Within transition-state theory on r2SCAN+rVV10, the reaction Si-O + H2O → Si-OH + H-O of one molecule with one Si-O bond in amorphous phase of La2Si2O7 (at one 1.6 Å bond picked as typical, with the attacked Si bonded to 4 O, and the leaving O to 1 Si and 2 La at angles of 124° and 134° to the bond) (remark: not checked against measurements; a learned potential made the glass; other bonds change too; may be several orders of magnitude too high; the search is unsure in glasses with a metal; the highest of 3 saddles; includes the molecule's move from another atom, where it may react more easily; rough, as the saddle's unstable mode wasn't resolved; a higher saddle may lie on the way; no tunnelling or back reaction) is found to have a log10 of the rate constant in s⁻¹ from the pre-reaction complex at 25 °C of -15.3.
The γ-line for a rigid shift of 1/2[1-10] on the (111) plane of Pt3Ti in #221 (between atomic planes 2.26 Å apart) was studied in PBEsol on r2SCAN geometries (remark: not checked against measurements), where its unstable stacking fault energy γ_usf with relaxation only normal to the slip plane equals 850 mJ/m² and its generalized stacking fault energy (GSFE) at the end of the slip path, relaxed only normal to the fault plane equals 372 mJ/m².
Within r2SCAN on r2SCAN+rVV10 geometries, the adsorbed product of the step Si-O-H* + HfCl4 → Si-O-HfCl3* + HCl (earlier: SiCl4 binds at O-H and loses Cl as HCl, then H2O replaces the grafted group's Cl with OH, releasing HCl (three times)) on α-cristobalite SiO2(101) with 4.9 single silanols per nm² (coverage 0.61 per nm²) (remark: the product may have lower forms) is found to have an adsorbate-induced vacuum level shift relative to the adsorbate-free surface of 0.37 eV.
Within HSE06 on r2SCAN geometries, tetragonal SnO2 (P42/mnm) with 2.08% of the O atoms replaced by Se (1.1×10²¹ cm⁻³) (periodic array of neutral dopants, at the undoped r2SCAN lattice, site symmetry m, no spin-orbit coupling) (remark: not checked against measurements; another form is close in energy, and other methods may prefer it) is found to have a host-band free-carrier density normalised to the dopant density of 0.00.
the gas-phase dissociation GaCl2(NEtMe)⁺ → GaCl2⁺ + NEtMe was studied in ωB97M-V//ωB97X-D3(BJ) (remark: not checked against measurements), where its ΔE_diss(0 K) equals 2.98 eV.
SiFN(CH3)2* → N(CH3)2* + SiF* on Si-terminated Mo3Si(110) was studied in r2SCAN+rVV10//rev-vdW-DF2 (remark: not checked against measurements), where its ΔrE for separately adsorbed species equals 0.40 eV.
Within RPBE, a 6-atom Al cluster on TiN(111) terminated by a complete NH layer at the positions of the next N layer (unreacted with the surface) (remark: the same calculation in r2SCAN+rVV10 missed its lab check; an idealized termination) is found to have an energy of the heaped or upright form less the flat-lying form of -2.68 eV.
TiHF3* → TiF3* + H* on the Al-terminated Al3Ti(110) surface was studied in harmonic transition-state theory on r2SCAN+rVV10//rev-vdW-DF2 (remark: the same calculation in rev-vdW-DF2 missed its lab check on barriers), where its log₁₀ of the forward rate constant kf (s⁻¹) at 200 °C equals 4.2, its log₁₀ of the forward rate constant kf (s⁻¹) at 300 °C equals 5.8 and its log₁₀ of the forward rate constant kf (s⁻¹) at 400 °C equals 7.0.
Within GGA-PBEsol, paired Nb and Si vacancies in niobium disilicide in #180 (remark: the same calculation in r2SCAN missed its lab check on diffusion in compounds) is found to have an effective formation energy at 300 °C and exact stoichiometry of 4.81 eV.
Within HSE06//r2SCAN+rVV10, the removal of one surface atom as InCl(g) on Cl-adsorbed InP(110) (θ = 16.3 Cl/nm², initially adsorbate-free surface) (1.47 nm² cell) (remark: not checked against measurements; a rebuilt layer, which a real surface needn't reach; an upper bound) is found to have an energy required for removal at the least strongly held site found, any ligands being taken from the surface of 1.89 eV.
CH4/In0.5Ga0.5As(110), clean surface (coverage 0.69 per nm², intact) was studied in ωB97M-V//r2SCAN+rVV10 (remark: the same calculation in r2SCAN+rVV10 missed its lab check; the alloy is an ordered stand-in), where its E_ads (negative for stable adsorption) equals -0.25 eV.
Within r2SCAN+rVV10, the P21/c monoclinic phase of HfO2 with Ca dopants at 3.12% of cation sites and charge-neutralizing O vacancies at 1.56% of sites (stress-free, one quasi-random Hf31CaO63 cell) (remark: not checked against measurements) is found to have a short lattice constant of the pseudocubic cell of 5.103 Å, an intermediate pseudocubic lattice parameter of 5.186 Å and a largest of the three pseudocubic cell lengths of 5.275 Å.
Within rev-vdW-DF2, the Mo(CO)2(NO)* fragmentation step giving Mo(CO)2* + NO* on an Mo(321) slab (remark: this method puts whole depositions too far uphill) is found to have a ΔrE for separately adsorbed species of 0.07 eV.
Within PBEsol (partly with r2SCAN force constants) + T-matrix and Boltzmann transport, B-site Sb in cubic boron arsenide in #216 (charge +2, no free-carrier scattering, 1e20 defects/cm³) (remark: the same calculation in r2SCAN missed its lab check on dopants that give free carriers; from a small supercell, whose images affect the defect strongly) is found to have a lattice contribution to the thermal conductivity at 200 K of 182 W/(m·K), a lattice contribution to the thermal conductivity at 400 K of 124 W/(m·K) and a lattice contribution to the thermal conductivity at 600 K of 98.5 W/(m·K).
Within GGA-PBEsol, S substituting for Al at the Σ3 (111)[1-10] symmetric tilt grain boundary in CsCl-type RuAl (one solute atom per 0.62 nm²) (remark: not checked against measurements; the fracture surfaces are metastable) is found to have a Rice-Wang embrittlement energy per solute atom, signed negative for embrittlers and positive for cohesion enhancers, solute not redistributed after cleavage of -1.56 eV.
Within RPBE//r2SCAN+rVV10, the reaction Zr(py)2* + 4 F* → Zr vacancy + ZrF4(py)2(g) (py = pyridine) at a top Zr atom (originally bonded to already come out onto the surface, 6.4 Å from its site, and has 6 F) on F-terminated m-ZrO2(-111) (18.0 F nm⁻²) (in a rebuilt form of the surface, 1.33 nm² cell) (remark: not checked against measurements; crowded by its periodic images; includes a rearrangement of the surface; the surface has many rebuilt forms, and lower ones may exist; the surface is metastable, as it has a lower form) is found to have an etch product desorption energy of 0.48 eV.
A C atom (in C6H16HfN2; bonded to 3 H and C; C-C 1.52 Å) of the adsorbed product of the step O-H* + O-Hf(NEtMe)3* → (O)2Hf(NEtMe)2* + HNEtMe (earlier: Hf(NEtMe)4 binds at O-H and loses NEtMe as HNEtMe) on hydroxylated monoclinic HfO2(-111), with 2.3 terminal OH and 2.3 bridging OH per nm² (coverage 0.76 per nm²) was studied in r2SCAN+rVV10 (remark: the product may have lower forms), where its minimum C–H bond length equals 1.09 Å, its longest C–H bond length equals 1.10 Å and its vertical distance above the highest heavy atom of the adsorbate-free surface equals 2.0 Å.
A freestanding 1.77-nm-thick (001)-oriented thin film of niobium arsenide in #109 (12 atomic layers, unlike faces with the top one Nb-terminated) was studied in RPBE on rescaled r2SCAN geometries (remark: this method missed its lab check on elements' work functions), where its work function Φ averaged over both faces equals 4.26 eV.
One Xe atom in amorphous phase of Si4O5N2 (at one cell's bottleneck, in a ring of 7 Si, 2 N and 5 O atoms, centred 1.6 Å from the nearest atom of the undisturbed glass, closest contact Xe to O 2.56 Å) was studied in rev-vdW-DF2 on r2SCAN+rVV10 geometries (remark: not checked against measurements; a learned potential made the glass), where its overall permeation barrier along the optimal minimum-energy path (MEP) through the glass, referenced to the isolated gas species equals 5.41 eV and its migration barrier from the lowest-energy site to the highest saddle point on the most favorable path through the glass equals 4.70 eV.
CH3CHCHC(CH3)O adsorbed on θ-CuAl2(001) with Al termination was studied in rev-vdW-DF2 (remark: this method missed its lab check on binding energies), where its free energy of adsorption with harmonic vibrational contributions at 200 °C and 10 Pa equals -0.91 eV, its free energy of adsorption with harmonic vibrational contributions at 300 °C and 10 Pa equals -0.61 eV and its free energy of adsorption with harmonic vibrational contributions at 400 °C and 10 Pa equals -0.31 eV.
Within HSE06-D3(BJ)//r2SCAN+rVV10, the reaction Ga* + 3 F* + 2 pyridine(g) → Ga vacancy + GaF3(py)2(g) (py = pyridine) at a top Ga atom (originally bonded to 5 F) on five-coordinate site of GaF3(01-12) (2.01 nm² cell) (remark: not checked against measurements) is found to have an energy change of the overall reaction per etched atom of 1.65 eV.
Within r2SCAN+rVV10, the reaction InCH3(g) → InCH3* (adsorption of a growth species) on clean (11-20) surface of AlN (1.07 nm² cell) (remark: its k-points omit Γ, so the gap may be too wide) is found to have a highest occupied level of the slab (before adsorption, relative to vacuum) of -6.05 eV, a lowest unoccupied level of the slab (before adsorption, relative to vacuum) of -2.03 eV, a highest occupied level of the slab (with the molecule adsorbed, relative to vacuum) of -5.38 eV and a lowest unoccupied level of the slab (with the molecule adsorbed, relative to vacuum) of -2.48 eV.
Within r2SCAN-D4//ωB97X-D3(BJ), GeBr2⁻ formation by electron attachment to gas-phase GeBr2I with loss of a neutral iodine atom (remark: not checked against measurements) is found to have a thermochemical threshold at 0 K of -0.61 eV.
Within HSE06 hybrid DFT, a vacancy of Ga in zinc-blende GaAs in F-43m (net spin 1 μB at charge -2 and 0 μB at charge -3) (remark: from an extrapolated curve; such barriers missed their lab check, and real ones can be far lower) is found to have a Marcus barrier height for electron trapping at the defect with charge -2 of 0.23 eV, a classical thermal barrier for hole capture from the 1D configuration-coordinate model, starting charge state -3 of 0.67 eV and a Marcus activation energy for hole capture by the defect in charge state -3 of 0.34 eV.
An F atom (bonded to N of the surface; accepting an H bond from O) of reacted F2 (split into HF (with H from the slab, with no bond to the surface) and F (on N)) on Si3N4(0001) (β phase, OH: 6.0 nm⁻², NH: 6.0 nm⁻²) (coverage 0.67 per nm²) was studied in r2SCAN on r2SCAN+rVV10 geometries (remark: the surface is metastable, as it has a lower form; other products may be lower; less sure, as electrons probably drifted into a level that the hole pulls down), where its Bader charge of F with the core hole (hole charge included) equals 0.10 e and its adsorbate Bader electron gain in the core-hole state (overstates charge transfer) equals 0.49.
Within r2SCAN meta-GGA, an O atom (bonded to 1 In and 2 Ga; 2.71 Å from the defect) at an O vacancy holding one H (charge -1; as H on metal; the missing O was bonded to 1 In and 2 Ga; nearest metals Ga at 1.8 Å, Ga at 1.8 Å, In at 2.1 Å, Ga at 3.6 Å and Ga at 3.6 Å) in amorphous indium gallium zinc oxide with an atomic ratio of In:Ga:Zn = 2:3:1 (remark: such values missed their lab check; a learned potential made the glass; it may ionize in a larger cell; metals trap two of the electrons, and in HSE06 such forms are almost never as stable as charge +1) is found to have a ¹⁷O QCC (C_Q) of 5.82 MHz and an electric field gradient asymmetry parameter of 0.15.
Within r2SCAN meta-GGA, La on Al's site in a stack of amorphous Al2O3 between Ru(0001) electrodes (8.9 Å from the electrode's outer plane at interface 2, in the amorphous Al2O3, at a site bonded to 4 O, 10.5×10¹³ per cm²) (remark: one site in one model; the defect moves or rebonds away from this site) is found to have a charge state of the defect when the electrode sets the Fermi level of 0.00 e, a Bader electron transfer from the defect to the electrode of 0.09, a Q_Bader(La) of 2.20 e and a d(La–O), shortest bond of the La atom of 2.27 Å.
Within GGA-PBEsol, the band of the Ge-H stretch of GeH bonded to three Si (mixed with the Ge-H stretch of GeH bonded to Ge and two Si; one mode per cell) on H/Si0.5Ge0.5(100)-(2×1) with two H per dimer (one on each atom) (1.2 nm² cell) (remark: not checked against measurements; one random arrangement of the alloy; rough, from few k-points) is found to have an absolute IR intensity A per cell (E ∥ surface, both directions summed) of 34 km/mol.
Within LAK, BaCuN in #15 (r2SCAN structure, axes b < c < a) (remark: its Fermi surface is small, so slight doping could change this greatly; it has a gap, or nearly one, in some functional, so may be no metal) is found to have a mean Fermi velocity vF of 2.30 ×10⁵ m/s.
The γ-line for a rigid shift of 1/3[1-100] on the (0001) plane of titanium in #194 (under 3% tensile strain along the plane's normal, counting the work against that constant stress) was studied in r2SCAN meta-GGA, where its length of the slip vector, b equals 1.695 Å.
Sn-site Zr in rutile stannic oxide (charge 0, atom: Sn with 6 O at 2.05 to 2.07 Å, 3.7 Å from the defect) was studied in PBEsol ΔSCF on r2SCAN geometries (remark: such values missed their lab check, which had only other elements), where its Sn 3d binding energy shift with respect to the pristine bulk equals -0.01 eV.
Within GGA-PBEsol, TiO2 in the rutile structure ((100) film strained 50% of the way to the lattice of MoO2, space group C2, the ideal rutile cell's axes) (remark: not checked against measurements; its symmetry isn't settled; undoped rutile TiO2 comes out much too soft) is found to have a mean Ti polar displacement along the a axis of 0.000 Å, an average b-axis polar displacement of titanium atoms of 0.000 Å, an average Ti polar off-centering along c of 0.000 Å and a P_ionic from formal oxidation states of 0.1 μC cm⁻².